Simulation summary

| compound | space group | system | theory | remark | result |
|---|---|---|---|---|---|
| bare bixbyite In2O3(111) | - | Cl atom (in Cl2HSi; bonded to Si; Cl-Si 2.11 Å) of reacted SiHCl3 (split into Cl2HSi (on O) and Cl (on In)), coverage 0.56 per nm² | PBEsol ΔSCF on r2SCAN+rVV10 geometries | not checked against measurements; other products may be lower | Cl 2p3/2 binding energy minus that of Cl bonded to Si in gaseous SiHCl₃ -0.93 eV |
| fluorinated TiO₂(anatase)(001), 4.7 nm⁻² terminal F, loaded with 3.1 nm⁻² HF | - | removal of one surface atom as TiF4(g), 1.28 nm² cell | rev-vdW-DF2//r2SCAN+rVV10 | not checked against measurements; a rebuilt layer, which a real surface needn't reach; an upper bound | E_removal (easiest site found, any ligands from the surface) 2.66 eV |
| non-crystalline In-Ga oxide of metal composition In:Ga = 3:1 | - | O atom (neighbours In at 2.03 Å (which has 4 O), In at 2.18 Å (5 O), In at 2.20 Å (5 O); 2.93 Å from the defect) at an O vacancy (charge +1; the missing O was bonded to 2 In and 1 Ga; nearest metals Ga at 1.7 Å, In at 2.3 Å, In at 2.4 Å, In at 3.1 Å and Ga at 3.5 Å) | r2SCAN | a learned potential made the glass; this form is never the stable one in HSE06 | s contribution to the local spin moment in the PAW sphere 0.004 electrons; p component of the local spin magnetization in the PAW sphere 0.054 electrons |
| Sr-Zr co-doped h-BN-like AlN (12.5% Sr, 12.5% Zr of cation sites), constrained to be planar | - | stress-free, one quasi-random Al36Sr6Zr6N48 cell | HSE06 on r2SCAN+rVV10 geometries | not checked against measurements | relative energy with respect to the wurtzite phase 200.4 meV per formula unit |
| non-crystalline In-Zn oxide of metal composition In:Zn = 1:1 | - | O atom (bonded to 1 In and 2 Zn; 2.53 Å from the defect) at an O vacancy with one H 2.0 Å away (charge -1; as H on metal; the missing O was bonded to 1 In and 3 Zn; the metals nearest to the vacant site are In at 1.6 Å, Zn at 1.9 Å, Zn at 2.1 Å, Zn at 2.6 Å and Zn at 3.3 Å) | r2SCAN | not checked against measurements; a learned potential made the glass; it may ionize in a larger cell; metals trap two of the electrons, and in HSE06 such forms are almost never as stable as charge +1; without the cell's charged background, about 0.2 eV higher per unit of positive charge; with the core hole its sign may differ | initial-state O 1s core-level shift (CLS) from the mean O binding energy in the defect-free film -0.36 eV; O 1s BE shift (initial state only, same atom, defective minus pristine) 0.14 eV |
| pristine TiN (100) facet | - | Si atom (bonded to 2 Cl, and to N and Ti of the surface) of intact adsorbed SiCl2, coverage 0.86 per nm² | r2SCAN+rVV10 | - | interatomic distance between bonded Si and Cl atoms 2.17 angstrom; bond length between adsorbate Si and surface N 1.80 angstrom; bond length between adsorbate Si and surface Ti 2.48 angstrom; height z (z = 0 at the top heavy atom of the adsorbate-free surface) 1.8 angstrom |
| clean (010) surface of β-Ga₂O₃ | - | surface Ga atom (bonded to 3 O, and to C of the adsorbate; 0.1 Å above the adsorbate-free surface's top heavy atom) beside reacted GaEt3 (split into C4H10Ga (on O) and C2H5 (on Ga)), coverage 0.73 per nm² | r2SCAN ΔSCF on r2SCAN+rVV10 geometries | its lab check passed, but had no case like this; the surface is metastable, as it has a lower form; other products may be lower | Ga 2p3/2 binding energy shift relative to the substrate peak -0.47 eV; initial-state Ga 2p3/2 chemical shift referenced to the substrate signal -0.25 eV; Ga 2p3/2 final-state shift vs. the substrate line -0.22 eV |
| a-HfO₂ (6.7 F/nm²) | - | O atom (bonded to C, and to Hf of the surface) of intact adsorbed CO2, coverage 0.84 per nm² | r2SCAN+rVV10 | one small patch, and a learned potential made the glass; the surface is metastable, as it has a lower form; a bond of the surface opens | interatomic distance between bonded O and C atoms 1.17 angstrom; bond length between adsorbate O and surface Hf 2.37 angstrom; height z (z = 0 at the top heavy atom of the adsorbate-free surface) -0.4 angstrom |
| non-crystalline In–Ga–Zn oxide with [In]:[Ga]:[Zn] = 1:2:1 | - | Ga atom (with a share of the trapped electrons; neighbours O at 1.87, 1.88 and 1.88 Å; nearest metal Ga at 2.40 Å; 2.48 Å from the defect) at an O vacancy holding one H (charge -1; as H on metal; the missing O was bonded to 1 In and 2 Ga; nearest metals Ga at 1.7 Å, Ga at 2.1 Å, Ga at 2.5 Å, In at 3.2 Å and In at 3.4 Å) | LAK ΔSCF on r2SCAN geometries | not checked against measurements; a learned potential made the glass; metals trap two of the electrons, and in HSE06 such forms are almost never as stable as charge +1; includes a lasting rearrangement of the glass; without the cell's charged background, about 0.2 eV higher per unit of positive charge | EB(Ga 2p) − ⟨EB(Ga 2p, defect-free film)⟩ -0.96 eV |
| the aqueous cleavage of the Si-Si bond of Si(OH)F-Si on an edge of a ten-atom cage cut from silicon and capped with H, as on a (100) face (a cluster model of silicon) by water (helped by H3PO4) | - | 3 further explicit waters, etchant at 1 mol/L, associative path | ωB97M-V/SMD//B3LYP-D4 | this method missed its lab check; the change with temperature is unreliable | Gibbs energy of activation at 80 °C taken as the largest increase from the reactants or any preceding minimum 95.3 kJ mol⁻¹; log10 of the Eyring rate constant per bond (s⁻¹) at 80 °C and 1 M etchant -1.2; Gibbs energy of activation at 160 °C taken as the largest increase from the reactants or any preceding minimum 113.7 kJ mol⁻¹; log10 of the Eyring rate constant per bond (s⁻¹) at 160 °C and 1 M etchant -0.8 |
| non-crystalline In–Ga–Zn oxide with [In]:[Ga]:[Zn] = 10:1:1 | - | In atom (neighbours O at 2.10, 2.14, 2.14 and 2.21 Å; H at 1.80 Å; nearest metal In at 3.32 Å; 1.8 Å from the defect) at an O vacancy with one H 3.1 Å away (charge -1; as H on metal; the missing O was bonded to 4 In; the metals nearest to the vacant site are In at 1.7 Å, In at 1.9 Å, In at 2.2 Å, In at 3.1 Å and In at 3.7 Å) | HSE06 ΔSCF on r2SCAN geometries | not checked against measurements; a learned potential made the glass; it may ionize in a larger cell; metals trap two of the electrons, and in HSE06 such forms are almost never as stable as charge +1; without the cell's charged background, about 0.2 eV higher per unit of positive charge | EB(In 3d) − ⟨EB(In 3d, defect-free film)⟩ 0.17 eV |
| HfO₄Zr | Pc, monoclinic | hafnium-site tungsten (W_Hf), polar orthorhombic phase, Hf and Zr in alternate (001) planes, charge -2, spin 1, about C1 symmetry, nucleus: O with 1 Hf at 2.03 Å, 2 Zr at 2.08 to 2.81 Å and 1 W at 2.10 Å, 2.1 Å from the atom with the most spin | HSE06 | this charge is never the stable one | isotropic hyperfine interaction with the oxygen-17 nucleus 2.66 MHz; ¹⁷O anisotropic HFCC A_aniso (A∥ = A_iso + 2A_aniso) 2.50 MHz; ¹⁷O nuclear quadrupole coupling e²Qq/h -2.47 MHz; EFG asymmetry (Vxx − Vyy)/Vzz 0.87; spin density integrated over the atom's Voronoi cell 0.070 electrons; atomic s spin population ρs (PAW sphere) -0.001 electrons |